Computed values

KReO4 (space group I41/a), neutral Re vacancy, 24-atom cell by PBEsol => net μ_spin per cell 3 μ_B, largest on-site spin moment 0.535 μ_B
CuC₂N₃ (space group #63), palladium replacing copper, 1 out of 6 by LDA (remark: doubtful) => net μ_spin per cell 0.113 μ_B, largest on-site spin moment 0.066 μ_B
scheelite-type BaMoO₄, lead replacing molybdenum, 1 out of 4 by WC => net μ_spin per cell 2 μ_B, largest on-site spin moment 0.803 μ_B
ZnMn2SnO6 (space group R3), neutral Mn-on-Sn antisite, 40-atom cell by PBEsol => net μ_spin per cell 35 μ_B, largest on-site spin moment 3.835 μ_B
K₂CoF₂Br₂ (space group #12), chlorine replacing bromine, 12.5% Cl-doped by PBEsol => net μ_spin per cell 12 μ_B, largest on-site spin moment 2.534 μ_B
CoC4N2H4Cl2, neutral N-on-C antisite in a sheet, 26-atom cell by r2SCAN => net μ_spin per cell 7 μ_B, largest on-site spin moment 2.629 μ_B
orthorhombic LaTaO₄, palladium replacing tantalum, 25% Pd-doped by SOGGA => net μ_spin per cell 1 μ_B
MgZnSnO₄ (space group #8), neutral tin vacancy defect (6-fold site), 28-atom supercell by WC => net μ_spin per cell 4 μ_B, largest on-site spin moment 0.693 μ_B
Ba3NiO4 (space group R-3c), Cd substituting for Ni, 1 in 4 by PBEsol => net μ_spin per cell 6 μ_B, largest on-site spin moment 1.235 μ_B
Cu₂CrSe₄ (space group #121), neutral chromium-on-copper antisite defect, 35-atom supercell by rVV10 => net μ_spin per cell 1 μ_B, largest on-site spin moment 1.042 μ_B
Si₂CN₄ (space group #41), rhodium replacing silicon, 25% Rh-doped by r²SCAN+D3(BJ)-ATM => net μ_spin per cell 1 μ_B, largest on-site spin moment 0.396 μ_B
MgPb3Sn2Se6 (space group P3m1), neutral Pb-on-Se antisite (site 6 of 6), 36-atom cell by r2SCAN (remark: doubtful: the moment doesn't fit the electron count, so bands are partly filled on this k-mesh) => net μ_spin per cell 1.857 μ_B, largest on-site spin moment 0.334 μ_B